First-principles data

* KAu3S2 (C2/m), +2.25% uniaxial deformation along [001]: DFT (r2SCAN) (remark: doubtful) hole mass (harmonic mean over directions) 0.350 m_e